DFT results

formula; system; functional; remark; adsorption energy before reaction (negative if bound) [eV]; reaction energy (from the separated reactants to the separated products) [eV]; reaction energy (from the separated reactants to the separated products, at the best site found) [eV]; reaction energy (from the separated reactants to the adsorbed products, before desorption) [eV]; desorption energy of the gaseous product [eV]
α-cristobalite SiO2(101) with 4.9 single silanols per nm²; reaction O-H* + Ti(C5Me5)(OMe)3 → O-Ti(OMe)3* + C5Me5H (first ligand exchange), 1.63 nm² cell; rev-vdW-DF2//r²SCAN+rVV10; not checked against measurements; -1.20; -0.65; -0.72; -0.68; 0.03